| Formula | Symmetry | Case | Functional | Remark | Result |
|---|---|---|---|---|---|
| MgLa14Bi | P4/mmm | - | DFT-LDA | - | DOS within ~0.4 eV of E$_F$ 1.312 states/eV per atom |
| CoPt2 | P-62m | - | GGA-PBEsol | - | DOS within ~0.4 eV of E$_F$ 1.164 states/eV per atom; maximum local spin moment 2.053 Bohr magnetons |
| tetragonal Fe1 Pt1 Rh6 | P4/mmm | - | rev-vdW-DF2+SOC | - | DOS within ~0.4 eV of E$_F$ 1.291 states/eV per atom; maximum local spin moment 2.684 Bohr magnetons; maximum absolute local orbital moment 0.034 Bohr magnetons |
| trigonal Al3 Cu1 Ti2 | P3m1 | Au-on-Cu substitution (AuCu), 1 in 4 | r²SCAN | - | DOS within ~0.4 eV of E$_F$ 0.652 states/eV per atom |
| hexagonal C1 Cr5 Ge3 | P6$_3$/mcm | B-on-C substitution (BC), 16.7% B | GGA-PBEsol | - | DOS within ~0.4 eV of E$_F$ 0.957 states/eV per atom; spin polarization ratio near the Fermi energy -0.45 %; net spin magnetisation per cell 20.25 Bohr magnetons; maximum local spin moment 0.728 Bohr magnetons |
| L1₁-ordered PtCu | - | Ti-on-Cu substitution (TiCu), 1 in 16 | GGA-PBEsol | - | DOS within ~0.4 eV of E$_F$ 0.508 states/eV per atom |
| tetragonal N2 Sb1 U2 | I4/mmm | - | SOGGA | - | DOS within ~0.4 eV of E$_F$ 1.538 states/eV per atom; spin polarization ratio near the Fermi energy 81.08 %; maximum local spin moment 1.477 Bohr magnetons |
| orthorhombic F1 Pb3 Sr5 | Fmmm | N-on-F substitution (NF), 1 in 4 | GGA-PBEsol | - | DOS within ~0.4 eV of E$_F$ 0.658 states/eV per atom |
| tetragonal C5 Nb1 Si4 | I$\bar{4}$m2 | neutral missing C atom (VC) (site 3 of 3), 50-atom cell | GGA-PBEsol | - | DOS within ~0.4 eV of E$_F$ 0.197 states/eV per atom |
| monoclinic C5 Hf5 N1 Ti1 | P2/m | neutral N self-interstitial ($\mathrm{N_{i}}$), 24-atom cell | HSE | - | DOS within ~0.4 eV of E$_F$ 0.166 states/eV per atom |
| Mo2Si5C7 | R3m | - | MS-PBEl | - | DOS within ~0.4 eV of E$_F$ 0.256 states/eV per atom |
| orthorhombic Al1 Au3 Y4 | Pmm2 | neutral Au antisite on the Y site (AuY) (next to 4 Al and 3 Au), 32-atom cell | MS0 | - | DOS within ~0.4 eV of E$_F$ 0.728 states/eV per atom |
| orthorhombic Cu2 La2 O5 | Pbam | - | DFT-LDA | - | DOS within ~0.4 eV of E$_F$ 0.248 states/eV per atom |
| Mg4Ir2GeSi | P-6m2 | Sb substituting for Ge, 1 in 4 | MS-B86bl | - | DOS within ~0.4 eV of E$_F$ 0.234 states/eV per atom |
| monoclinic Ba2 In1 Mg6 | C2/m | - | GGA-PBEsol | - | DOS within ~0.4 eV of E$_F$ 0.639 states/eV per atom |
| hexagonal Au1 Ga3 Mg3 Pd2 | P$\bar{6}$2m | neutral missing Ga atom (VGa), 27-atom cell | r2SCAN+SOC | - | DOS within ~0.4 eV of E$_F$ 0.321 states/eV per atom |
| rhombohedral Nb1 Se3 Ta2 | R32 | - | r²SCAN | - | DOS within ~0.4 eV of E$_F$ 0.658 states/eV per atom; shear modulus (VRH average) 81.55 GPa; aggregate Young's modulus Y (VRH) 210.7 GPa; Voigt-Reuss-Hill Poisson ratio ν$_{VRH}$ 0.292; polycrystalline P-wave velocity 5.061 km s⁻¹; shear sound speed (polycrystalline) 2.743 km s⁻¹ |
| Cr3Si-type Mo$_3$Al | - | Ru-on-Mo substitution (RuMo), 1 in 24 | r²SCAN | - | DOS within ~0.4 eV of E$_F$ 0.466 states/eV per atom |
| tetragonal Co2 Fe6 Ni1 Pd3 | P4mm | Cr-on-Fe substitution (CrFe) (site 3 of 6), 16.7% Cr | r²SCAN | - | DOS within ~0.4 eV of E$_F$ 0.697 states/eV per atom; spin polarization ratio near the Fermi energy -29.69 %; net spin magnetisation per cell 21.55 Bohr magnetons; maximum local spin moment 3.159 Bohr magnetons |
| hexagonal Ag1 Al3 Cu2 Y3 | P$\bar{6}$ | - | GGA-PBEsol | - | DOS within ~0.4 eV of E$_F$ 0.576 states/eV per atom; mixing energy relative to YAgAl and YCuAl in the P$\bar{6}$2m structure -3.763 meV/atom |
| La3TiPd12 | P4/mmm | - | r2SCAN+D3(BJ)-ATM+SOC | - | DOS within ~0.4 eV of E$_F$ 0.272 states/eV per atom |
| rhombohedral Au4 In5 Sn3 | R3m | Cd-on-In substitution (CdIn) (site 1 of 5), 6.67% Cd | HSE | - | DOS within ~0.4 eV of E$_F$ 0.319 states/eV per atom |
| ScTi4Rh5 | P4/mmm | - | GGA-PBEsol | - | DOS within ~0.4 eV of E$_F$ 1.054 states/eV per atom |
| tetragonal Ga11 Ti4 Zn1 | P4mm | - | DFT-LDA | - | DOS within ~0.4 eV of E$_F$ 0.299 states/eV per atom |
| monoclinic C2 Ta1 Zr1 | C2/m | neutral C self-interstitial ($\mathrm{C_{i}}$), 32-atom cell | GGA-PBEsol | - | DOS within ~0.4 eV of E$_F$ 0.254 states/eV per atom |
| orthorhombic B4 Fe7 Ni1 | Amm2 | neutral missing Fe atom (VFe) (site 2 of 5), 36-atom cell | GGA-PBEsol | - | DOS within ~0.4 eV of E$_F$ 0.814 states/eV per atom; spin polarization ratio near the Fermi energy -12.40 %; net spin magnetisation per cell 33.86 Bohr magnetons; maximum local spin moment 1.996 Bohr magnetons |
| HfZrAl4 | F-43m | Nb substituting for Zr, 1 in 4 | DFT-LDA | - | DOS within ~0.4 eV of E$_F$ 0.415 states/eV per atom |
| rhombohedral Pt1 Te1 | R$\bar{3}$m | Nb-on-Pt substitution (NbPt), 1 in 14 | rVV10 | - | DOS within ~0.4 eV of E$_F$ 0.518 states/eV per atom |
| cubic W | Im$\bar{3}$m | - | GGA-PBEsol | doubtful | DOS within ~0.4 eV of E$_F$ 0.580 states/eV per atom |
| tetragonal YC$_2$ | I4/mmm | N-on-C substitution (NC), 1 in 16 | DFT-LDA | - | DOS within ~0.4 eV of E$_F$ 0.263 states/eV per atom |
| Nb$_2$GaC MAX phase | - | - | HSEsol | - | DOS within ~0.4 eV of E$_F$ 0.323 states/eV per atom |
| cubic Ta6 Ti1 W1 | Pm$\bar{3}$ | - | GGA-PBEsol | - | DOS within ~0.4 eV of E$_F$ 1.032 states/eV per atom |